## Sn<sub>2</sub>Ca<sub>4</sub>N (No. 141)
r2SCAN results
permittivity at 633 nm (ε1): 11
permittivity at 633 nm (ε2): 16

## Mo<sub>3</sub>V<sub>8</sub>Nb (No. 156)
r2SCAN results
permittivity at 633 nm (ε1): 6.8
permittivity at 633 nm (ε2): 38